Computed values

Task: estimate the transition-state theory on r2SCAN+rVV10 result for H2O adsorbed on a full inhibitor layer of diethyl sulfide (bound by Et2S → C2H5S* + C2H5*; 2.5 per nm²) on clean Ru(0001) (lateral cell area: 1.57 nm²) (remark: this method missed its lab check on layers' densities and losses; the reference surface relaxed to a lower form).
Answer: Ea(molecular desorption, 250 °C) in the Arrhenius rate law 0.45 eV, log10(ν_des / s⁻¹) for desorption of the intact molecule at 250 °C 16.1, log10 of the rate constant for non-dissociative desorption in s⁻¹ at 150 °C 10.7, log10 of the rate constant for non-dissociative desorption in s⁻¹ at 250 °C 11.7, log10 of the rate constant for non-dissociative desorption in s⁻¹ at 350 °C 12.4 and log10 of the rate constant for non-dissociative desorption in s⁻¹ at 450 °C 12.9

Q: What does transition-state theory on optB88-vdW//r2SCAN+rVV10 give for MoCl5 adsorbed on a full inhibitor layer of ethanol (bound by EtOH + OH* → C2H5O* + H2O; 4.5 per nm²) on hydroxylated monoclinic ZrO2(-111), with 4.5 bridging OH per nm² (1.33 nm² cell) (remark: not checked against measurements; with estimated vibrations)?
A: The Ea(molecular desorption, 400 °C) in the Arrhenius rate law is 0.63 eV, the log10 of the rate constant for non-dissociative desorption in s⁻¹ at 250 °C is 10.4, the log10 of the rate constant for non-dissociative desorption in s⁻¹ at 400 °C is 11.8 and the log10 of the rate constant for non-dissociative desorption in s⁻¹ at 550 °C is 12.7.

Q: What does transition-state theory on ωB97M-V//r2SCAN+rVV10 give for diethylzinc adsorbed on OH-terminated amorphous HfO₂ (6.7 OH nm⁻²) (lateral cell area: 1.19 nm²) (remark: not checked against measurements; one patch of a glass that a learned potential made)?
A: The Ea(molecular desorption, 250 °C) in the Arrhenius rate law is 1.01 eV, the log10 of the rate constant for non-dissociative desorption in s⁻¹ at 150 °C is 5.2, the log10 of the rate constant for non-dissociative desorption in s⁻¹ at 250 °C is 7.5, the log10 of the rate constant for non-dissociative desorption in s⁻¹ at 350 °C is 9.1 and the log10 of the rate constant for non-dissociative desorption in s⁻¹ at 450 °C is 10.1.

Task: estimate the transition-state theory on optB88-vdW//r2SCAN+rVV10 result for MoCl5 adsorbed on a full inhibitor layer of butanethiol (bound by BuSH → C4H9S* + ½ H2; 5.9 per nm²), less one molecule per cell, on clean Cu(100) (lateral cell area: 1.01 nm²) (remark: not checked against measurements; it binds more strongly between the inhibitors; the adsorbed precursor is ionized, so this holds only at about one per cell; the reference layer relaxed to a lower form; with estimated vibrations).
Answer: Ea(molecular desorption, 400 °C) in the Arrhenius rate law 1.66 eV, log10 of the rate constant for non-dissociative desorption in s⁻¹ at 250 °C 0.9, log10 of the rate constant for non-dissociative desorption in s⁻¹ at 400 °C 4.4 and log10 of the rate constant for non-dissociative desorption in s⁻¹ at 550 °C 6.7

Q: What does transition-state theory on r2SCAN+rVV10 give for tricarbonyl(trimethylenemethane)ruthenium adsorbed on a full inhibitor layer of 3-hexyne (bound by hexyne + H* → C6H11*; 2.8 per nm²), less one molecule per cell, on OH-covered wurtzite CoO(0001) (5.7 bridging OH/nm²) as a model for the native oxide on Co (lateral cell area: 1.40 nm²) (remark: not checked against measurements; with estimated vibrations)?
A: The Ea(molecular desorption, 250 °C) in the Arrhenius rate law is 0.59 eV, the log10(ν_des / s⁻¹) for desorption of the intact molecule at 250 °C is 17.6, the log10 of the rate constant for non-dissociative desorption in s⁻¹ at 150 °C is 10.5, the log10 of the rate constant for non-dissociative desorption in s⁻¹ at 250 °C is 11.9 and the log10 of the rate constant for non-dissociative desorption in s⁻¹ at 350 °C is 12.8.

Task: estimate the transition-state theory on r2SCAN+rVV10 result for MoF6 adsorbed on a full inhibitor layer of (dimethylamino)trimethylsilane (bound by SiMe3(NMe2) → SiC5H14N* + ½ H2; 2.0 per nm²) on clean Mo(110) (lateral cell area: 1.54 nm²) (remark: not checked against measurements; with estimated vibrations).
Answer: Ea(molecular desorption, 400 °C) in the Arrhenius rate law 2.69 eV, log10(ν_des / s⁻¹) for desorption of the intact molecule at 400 °C 16.2, log10 of the rate constant for non-dissociative desorption in s⁻¹ at 250 °C -9.7, log10 of the rate constant for non-dissociative desorption in s⁻¹ at 400 °C -3.9 and log10 of the rate constant for non-dissociative desorption in s⁻¹ at 550 °C -0.3

Q: What does transition-state theory on r2SCAN+rVV10 give for RuO4 adsorbed on TiC(100) (clean surface) (lateral cell area: 1.21 nm²) (remark: not checked against measurements; a structure isn't fully relaxed)?
A: The Ea(molecular desorption, 250 °C) in the Arrhenius rate law is 4.32 eV, the log10(ν_des / s⁻¹) for desorption of the intact molecule at 250 °C is 18.5, the log10 of the rate constant for non-dissociative desorption in s⁻¹ at 150 °C is -33.1, the log10 of the rate constant for non-dissociative desorption in s⁻¹ at 250 °C is -23.2, the log10 of the rate constant for non-dissociative desorption in s⁻¹ at 350 °C is -16.5 and the log10 of the rate constant for non-dissociative desorption in s⁻¹ at 450 °C is -11.7.

Q: What does transition-state theory on optB88-vdW//r2SCAN+rVV10 give for tetrakis(dimethylamido)hafnium adsorbed on a full inhibitor layer of benzoic acid (bound by PhCOOH → C7H5O2* + ½ H2; 2.0 per nm²), less one molecule per cell, on bare W(110) (1.48 nm² cell) (remark: not checked against measurements; with estimated vibrations)?
A: The Ea(molecular desorption, 250 °C) in the Arrhenius rate law is 1.76 eV, the log10 of the rate constant for non-dissociative desorption in s⁻¹ at 150 °C is 2.7, the log10 of the rate constant for non-dissociative desorption in s⁻¹ at 250 °C is 6.7 and the log10 of the rate constant for non-dissociative desorption in s⁻¹ at 350 °C is 9.4.